DFT results

Task: estimate the LDA result for Cd-substituted perovskite CaTiO₃ (1 Cd on Ca sites per 8 formula units) (stress-free, space group Pm, pseudocubic axes a ≤ b ≤ c) (remark: not checked against measurements).
Answer: a 3.760 Å, cell length b 3.768 Å, cell length c 3.771 Å and V/Z 53.40 Å3